compound & system & method & remark & segregation energy from a substitutional site in bulk Mo (negative if bound) (most stable site) [eV] \\
\hline
Au-doped Σ5 (001) twist grain boundary in bcc Mo & solute coverage of one atom per 0.99 nm² & DFT-PBEsol & the same calculation in r2SCAN missed its lab check & -1.13 \\